Calculated properties

An In atom (neighbours O at 2.08, 2.12, 2.19, 2.28, 2.37 and 2.37 Å; nearest metal Zn at 3.13 Å; 2.61 Å from the defect) at interstitial H (charge +1; as a hydroxyl; nearest metals In at 2.6 Å, In at 2.6 Å, Zn at 2.8 Å, In at 2.8 Å and Zn at 3.0 Å) in low-density a-InGaZnO4 model with ρ = 4.75 g·cm⁻³ was studied in LAK on r2SCAN geometries (remark: such values missed their lab check, which had only other elements; a learned potential made the glass), where its quadrupole coupling C_Q of ¹¹⁵In equals -280 MHz and its field-gradient asymmetry η equals 0.42.